First-principles data

Formula  Symmetry  Theory  Result
Cu2MnSiS4  #121  r2SCAN and PBEsol+U  piezoelectric stress coefficient e33 maximized over crystal orientation 0.19 C m⁻²; maximum d33 over all directions 2.2 pC/N; maximum piezoelectric strain constant in shear 5.1 pC/N; abs(dh) 0.0 pC/N; largest longitudinal piezoelectric voltage constant 25.6 mV m/N; highest electromechanical coupling constant K² (thickness mode) 0.3 %
V9S8  P1  r2SCAN+U and HSE06  piezoelectric stress coefficient e33 maximized over crystal orientation 1.81 C m⁻²; maximum d33 over all directions 21.5 pC/N; maximum piezoelectric strain constant in shear 37.8 pC/N; abs(dh) 6.6 pC/N; largest longitudinal piezoelectric voltage constant 68.6 mV m/N; highest electromechanical coupling constant K² (thickness mode) 8.5 %
La2ZnTi3O10  I-4m2  DFT-r2SCAN  piezoelectric stress coefficient e33 maximized over crystal orientation 0.01 C m⁻²; maximum d33 over all directions 0.0 pC/N; maximum piezoelectric strain constant in shear 0.4 pC/N; abs(dh) 0.0 pC/N; largest longitudinal piezoelectric voltage constant 0.0 mV m/N; highest electromechanical coupling constant K² (thickness mode) 0.0 %
Sr2Al2GeO7  #4  DFT-r2SCAN  piezoelectric stress coefficient e33 maximized over crystal orientation 0.23 C m⁻²; maximum d33 over all directions 2.5 pC/N; maximum piezoelectric strain constant in shear 7.1 pC/N; abs(dh) 0.5 pC/N; largest longitudinal piezoelectric voltage constant 35.2 mV m/N; highest electromechanical coupling constant K² (thickness mode) 0.4 %
Na2LiBe2F7  P-421m  DFT-r2SCAN  piezoelectric stress coefficient e33 maximized over crystal orientation 0.10 C m⁻²; abs(dh) 0.0 pC/N; highest electromechanical coupling constant K² (thickness mode) 0.2 %
low-temperature La2WO6  -  DFT-r2SCAN  piezoelectric stress coefficient e33 maximized over crystal orientation 0.21 C m⁻²; maximum d33 over all directions 2.2 pC/N; maximum piezoelectric strain constant in shear 10.6 pC/N; abs(dh) 0.0 pC/N; largest longitudinal piezoelectric voltage constant 7.0 mV m/N; highest electromechanical coupling constant K² (thickness mode) 0.1 %
ordered PtSe0.5S0.5  #115  DFT-r2SCAN  piezoelectric stress coefficient e33 maximized over crystal orientation 0.09 C m⁻²; maximum d33 over all directions 2.2 pC/N; maximum piezoelectric strain constant in shear 5.8 pC/N; abs(dh) 0.0 pC/N; largest longitudinal piezoelectric voltage constant 16.4 mV m/N; highest electromechanical coupling constant K² (thickness mode) 0.0 %
BeP2  P41212  DFT-r2SCAN  piezoelectric stress coefficient e33 maximized over crystal orientation 0.00 C m⁻²; maximum d33 over all directions 0.0 pC/N; maximum piezoelectric strain constant in shear 0.0 pC/N; abs(dh) 0.0 pC/N; largest longitudinal piezoelectric voltage constant 0.0 mV m/N; highest electromechanical coupling constant K² (thickness mode) 0.0 %
Th3Sb4  #220  r2SCAN+rVV10 and r2SCAN  piezoelectric stress coefficient e33 maximized over crystal orientation 0.34 C m⁻²; maximum d33 over all directions 3.9 pC/N; maximum piezoelectric strain constant in shear 6.8 pC/N; abs(dh) 0.0 pC/N; largest longitudinal piezoelectric voltage constant 12.3 mV m/N; highest electromechanical coupling constant K² (thickness mode) 0.3 %
SrCoAsO6  #149  r2SCAN+U and HSE06  piezoelectric stress coefficient e33 maximized over crystal orientation 0.09 C m⁻²; maximum d33 over all directions 0.6 pC/N; maximum piezoelectric strain constant in shear 1.2 pC/N; abs(dh) 0.0 pC/N; largest longitudinal piezoelectric voltage constant 4.0 mV m/N; highest electromechanical coupling constant K² (thickness mode) 0.0 %
Rb2Te2  P-62m  r2SCAN+rVV10 and r2SCAN  piezoelectric stress coefficient e33 maximized over crystal orientation 0.02 C m⁻²; maximum d33 over all directions 1.6 pC/N; maximum piezoelectric strain constant in shear 3.3 pC/N; abs(dh) 0.0 pC/N; largest longitudinal piezoelectric voltage constant 40.1 mV m/N; highest electromechanical coupling constant K² (thickness mode) 0.0 %
AsSe2  #5  r2SCAN+rVV10 and r2SCAN  piezoelectric stress coefficient e33 maximized over crystal orientation 1.49 C m⁻²; maximum d33 over all directions 65.5 pC/N; maximum piezoelectric strain constant in shear 67.1 pC/N; abs(dh) 52.3 pC/N; largest longitudinal piezoelectric voltage constant 255 mV m/N; highest electromechanical coupling constant K² (thickness mode) 33.7 %
YWO4  #5  r2SCAN+U and HSE06  piezoelectric stress coefficient e33 maximized over crystal orientation 1.14 C m⁻²; maximum d33 over all directions 6.9 pC/N; maximum piezoelectric strain constant in shear 17.6 pC/N; abs(dh) 1.7 pC/N; largest longitudinal piezoelectric voltage constant 28.3 mV m/N; highest electromechanical coupling constant K² (thickness mode) 1.9 %
LaMgMnSnO6  Pc  r2SCAN+U and HSE06  piezoelectric stress coefficient e33 maximized over crystal orientation 1.20 C m⁻²; maximum d33 over all directions 8.2 pC/N; maximum piezoelectric strain constant in shear 13.0 pC/N; abs(dh) 4.4 pC/N; largest longitudinal piezoelectric voltage constant 46.0 mV m/N; highest electromechanical coupling constant K² (thickness mode) 4.5 %
Ca2MgSbAs  #36  r2SCAN+rVV10 and r2SCAN  piezoelectric stress coefficient e33 maximized over crystal orientation 0.34 C m⁻²; maximum d33 over all directions 7.2 pC/N; maximum piezoelectric strain constant in shear 12.4 pC/N; abs(dh) 1.2 pC/N; largest longitudinal piezoelectric voltage constant 52.2 mV m/N; highest electromechanical coupling constant K² (thickness mode) 1.2 %
Y2Cu2O2SeS  #99  DFT-r2SCAN  piezoelectric stress coefficient e33 maximized over crystal orientation 0.39 C m⁻²; maximum d33 over all directions 5.8 pC/N; maximum piezoelectric strain constant in shear 14.1 pC/N; abs(dh) 1.8 pC/N; largest longitudinal piezoelectric voltage constant 33.4 mV m/N; highest electromechanical coupling constant K² (thickness mode) 0.7 %
W3MoTe2Se6  P-6m2  r2SCAN+rVV10 and r2SCAN  piezoelectric stress coefficient e33 maximized over crystal orientation 0.09 C m⁻²; maximum d33 over all directions 0.6 pC/N; maximum piezoelectric strain constant in shear 1.2 pC/N; abs(dh) 0.0 pC/N; largest longitudinal piezoelectric voltage constant 4.1 mV m/N; highest electromechanical coupling constant K² (thickness mode) 0.0 %
Hf3SiO8  #215  DFT-r2SCAN  piezoelectric stress coefficient e33 maximized over crystal orientation 1.82 C m⁻²; maximum d33 over all directions 10.3 pC/N; maximum piezoelectric strain constant in shear 17.9 pC/N; abs(dh) 0.0 pC/N; largest longitudinal piezoelectric voltage constant 54.3 mV m/N; highest electromechanical coupling constant K² (thickness mode) 5.2 %
MgNb3O8  #8  PBEsol+U  piezoelectric stress coefficient e33 maximized over crystal orientation 0.62 C m⁻²; maximum d33 over all directions 8.2 pC/N; maximum piezoelectric strain constant in shear 19.5 pC/N; abs(dh) 1.5 pC/N; largest longitudinal piezoelectric voltage constant 24.0 mV m/N; highest electromechanical coupling constant K² (thickness mode) 0.8 %
In3GaP4  P-43m  DFT-r2SCAN  piezoelectric stress coefficient e33 maximized over crystal orientation 0.04 C m⁻²; maximum d33 over all directions 0.4 pC/N; maximum piezoelectric strain constant in shear 0.7 pC/N; abs(dh) 0.0 pC/N; largest longitudinal piezoelectric voltage constant 3.6 mV m/N; highest electromechanical coupling constant K² (thickness mode) 0.0 %
boron thiophosphate (BPS4)  #23  r2SCAN+rVV10 and r2SCAN  piezoelectric stress coefficient e33 maximized over crystal orientation 0.00 C m⁻²; abs(dh) 0.0 pC/N; highest electromechanical coupling constant K² (thickness mode) 0.0 %; maximum thickness-shear electromechanical coupling coefficient k² 0.3 %; maximum effective transverse piezoelectric coefficient e31,f 0.07 C m⁻²; maximum piezoelectric energy-harvesting figure of merit (FOM) 0.1 GPa
InSnVF6  #1  r2SCAN+U+rVV10 and HSE06  piezoelectric stress coefficient e33 maximized over crystal orientation 0.65 C m⁻²; maximum d33 over all directions 17.5 pC/N; maximum piezoelectric strain constant in shear 26.4 pC/N; abs(dh) 18.5 pC/N; largest longitudinal piezoelectric voltage constant 151 mV m/N; highest electromechanical coupling constant K² (thickness mode) 7.0 %
GeNb2O6  R3  DFT-r2SCAN  piezoelectric stress coefficient e33 maximized over crystal orientation 0.82 C m⁻²; maximum d33 over all directions 9.0 pC/N; maximum piezoelectric strain constant in shear 17.4 pC/N; abs(dh) 0.4 pC/N; largest longitudinal piezoelectric voltage constant 20.9 mV m/N; highest electromechanical coupling constant K² (thickness mode) 1.1 %
LaMo3(BO3)4  #155  r2SCAN+U and HSE06  piezoelectric stress coefficient e33 maximized over crystal orientation 0.48 C m⁻²; maximum d33 over all directions 11.7 pC/N; maximum piezoelectric strain constant in shear 32.5 pC/N; abs(dh) 0.0 pC/N; largest longitudinal piezoelectric voltage constant 103 mV m/N; highest electromechanical coupling constant K² (thickness mode) 0.8 %